Within ωB97M-V//ωB97X-D3(BJ), the gas-phase dissociation Si(OH)(OtBu)2⁺ → Si(OH)(OtBu)⁺ + OtBu (remark: not checked against measurements) is found to have a dissociation energy at 0 K of 5.63 eV.

the reaction HCl + Sn(OH)3(OIn(OH)2(H2O)) → In(OH)3(H2O) + SnCl(OH)3 in aqueous solution (undissociated molecules at 1 mol/L in pure water, no explicit solvent) was studied in DLPNO-CCSD(T)/CBS//B3LYP-D4 plus ωB97M-V/SMD solvation (remark: checked against only a few measurements), where its Gibbs energy of reaction at 25 °C equals -50.6 kJ/mol.

the reactant complex of the gas-phase ligand exchange ScCp3 + Al(CH3)3 → Sc(CH3)Cp2 + Al(CH3)2Cp (singlet) was studied in ωB97X-D3(BJ), where its Al-C distance (bond that the reaction forms) equals 2.50 Å and its Al-C Mayer bond order (bond that the reaction forms) equals 0.30.

Within ωB97M-V//ωB97X-D3(BJ), the fragmentation pathway [NbFCl3]⁺ → NbCl3 + [F]⁺ (gas phase) (remark: not checked against measurements) is found to have a dissociation energy at 0 K of 14.96 eV.

cyclo[CH(SiH3)CHCHCHCH]* → cyclo[CH(SiH2)CHCHCHCH]* + H* on Si-terminated tetragonal MoSi2(112) was studied in harmonic transition-state theory on rev-vdW-DF2 (remark: this method missed its lab check on barriers), where its log10 of the forward rate constant in s⁻¹ (200 °C) equals 0.1, its log10 of the forward rate constant in s⁻¹ (300 °C) equals 2.1, its log10 of the forward rate constant in s⁻¹ (400 °C) equals 3.5 and its log10 of the reaction probability per collision from the gas (300 °C) equals -1.9.

Within LAK on r2SCAN geometries, an In atom (bonded to 6 O; 3.96 Å from the defect) at an O vacancy holding one H (charge -1; as H on metal; the missing O was bonded to 1 In and 2 Zn; nearest metals Zn at 1.2 Å, In at 1.9 Å, Zn at 2.1 Å, Ga at 3.1 Å and Zn at 3.7 Å) in a-InGaZnO4 at a low density of 5.53 g/cm³ (remark: such values missed their lab check, which had only other elements; a learned potential made the glass; metals trap two of the electrons, and in HSE06 such forms are almost never as stable as charge +1; includes a lasting rearrangement of the glass) is found to have a quadrupole coupling C_Q of ¹¹⁵In of 110 MHz.

Si on Se's site in GeAsSe [Pnna] was studied in r2SCAN+rVV10 with HSE06 band edges (remark: a charge may not be stable), where its transition level above valence band (0/-1) equals 1.59 eV, its transition level below conduction band (0/-1) equals 0.68 eV, its transition level above valence band (-1/-2) equals 1.68 eV and its transition level below conduction band (-1/-2) equals 0.59 eV.

One impact of a neutral 25 eV F atom on HfO2(-111) (monoclinic, fluorinated, 18.3 F/nm²) (incident along the normal, on a line that passes 1.14 Å from F 1.0 Å above the top and 1.30 Å from Hf 0.5 Å below the top, slab at 0 K, depths below the host's highest atom, negative above it) was studied in r2SCAN molecular dynamics (remark: one trajectory, not a mean), where its distance from the projectile to its nearest atom (at 26.7 fs) equals 1.61 Å, its distance from the projectile to its nearest atom (at 32.2 fs) equals 1.75 Å, its distance from the projectile to its nearest atom (at 39.6 fs) equals 1.35 Å, its distance from the projectile to its nearest atom (at 93.7 fs) equals 2.05 Å, its distance from the projectile to its nearest atom (at 177.8 fs) equals 1.97 Å and its distance from the projectile to its nearest atom (at 239.6 fs) equals 2.08 Å.